crystal & system & theory & remark & result \\
\hline
Ni substituting for one Si atom at a depth of 0.4 Å in Si-terminated TaSi₂(101̄2) & - & rev-vdW-DF2 & - & Δz of Ni from the topmost clean-surface atoms (positive outward) -0.48 Å; Δr(Ni) relative to the lattice site 0.19 Å; Ni–Si NN distance 2.36 Å; Ni–Ta NN distance 2.56 Å; Bader charge of the nickel atom -0.47 e; Δr_max (host atoms) 0.60 Å \\
Ni in place of one Si atom 2.5 Å below the Ni/Si-terminated NiSi(111) surface & axes b < a < c & rev-vdW-DF2 & a whole plane shifted sideways, so it may depend on the slab's size; metastable, as a structure with a displaced host atom lies lower & Δz of Ni from the topmost clean-surface atoms (positive outward) -2.23 Å; Δr(Ni) relative to the lattice site 0.26 Å; Ni–Si NN distance 2.41 Å; r(Ni–Ni) to the nearest neighbouring Ni atom 2.46 Å; Bader charge of the nickel atom -0.11 e; Δr_max (host atoms) 0.70 Å \\
substitutional Ni at a site 1.2 Å below the Cu(110) surface & - & rev-vdW-DF2 & - & Δz of Ni from the topmost clean-surface atoms (positive outward) -1.22 Å; Δr(Ni) relative to the lattice site 0.06 Å; Ni–Cu NN distance 2.48 Å; Bader charge of the nickel atom -0.09 e; Δr_max (host atoms) 0.05 Å \\
substitutional Ni at a site 1.5 Å below the W(100) surface & - & rev-vdW-DF2 & - & Δz of Ni from the topmost clean-surface atoms (positive outward) -1.91 Å; Δr(Ni) relative to the lattice site 0.44 Å; Ni–W NN distance 2.50 Å; Bader charge of the nickel atom -0.44 e; Δr_max (host atoms) 0.61 Å \\
Ni in place of one Si atom in the top plane of the Si-terminated MnP-type RhSi(011) surface & shortest axis b, longest axis c & rev-vdW-DF2 & - & Δz of Ni from the topmost clean-surface atoms (positive outward) 0.23 Å; Δr(Ni) relative to the lattice site 0.29 Å; Ni–Si NN distance 2.37 Å; Ni–Rh NN distance 2.49 Å; Bader charge of the nickel atom 0.03 e; Δr_max (host atoms) 0.16 Å \\
Ni in place of one Si atom in the top plane of the Ru/Si-terminated CsCl-type RuSi(110) surface & - & rev-vdW-DF2 & - & Δz of Ni from the topmost clean-surface atoms (positive outward) 0.02 Å; Δr(Ni) relative to the lattice site 0.02 Å; Ni–Ru NN distance 2.61 Å; Ni–Si NN distance 2.69 Å; Bader charge of the nickel atom 0.04 e; Δr_max (host atoms) 0.24 Å \\
Ni_Si defect in the terminating Si plane of the C54 TiSi₂(111) surface & axes chosen so that a < b < c & rev-vdW-DF2 & the clean surface is partly reconstructed & Δz of Ni from the topmost clean-surface atoms (positive outward) -0.22 Å; Δr(Ni) relative to the lattice site 0.32 Å; Ni–Si NN distance 2.16 Å; Ni–Ti NN distance 2.55 Å; Bader charge of the nickel atom -0.84 e; Δr_max (host atoms) 0.20 Å \\
Mo₃Si(110) slab with one Ni atom substituted at the Mo site 4.1 Å below its Si-terminated surface & - & rev-vdW-DF2 & - & Δz of Ni from the topmost clean-surface atoms (positive outward) -4.20 Å; Δr(Ni) relative to the lattice site 0.14 Å; Ni–Mo NN distance 2.44 Å; Ni–Si NN distance 2.59 Å; Bader charge of the nickel atom -0.22 e; Δr_max (host atoms) 0.08 Å \\
substitutional Ni at a site 1.9 Å below the Pd(100) surface & - & rev-vdW-DF2 & - & Δz of Ni from the topmost clean-surface atoms (positive outward) -1.96 Å; Δr(Ni) relative to the lattice site 0.03 Å; Ni–Pd NN distance 2.70 Å; Bader charge of the nickel atom 0.29 e; Δr_max (host atoms) 0.07 Å \\
Ni_Si in WSi₂(112) (tetragonal phase, Si termination, depth 2.5 Å) & - & rev-vdW-DF2 & metastable, as a structure with a displaced host atom lies lower & Δz of Ni from the topmost clean-surface atoms (positive outward) -2.44 Å; Δr(Ni) relative to the lattice site 0.11 Å; Ni–Si NN distance 2.30 Å; Ni–W NN distance 2.65 Å; Bader charge of the nickel atom -0.34 e; Δr_max (host atoms) 0.43 Å \\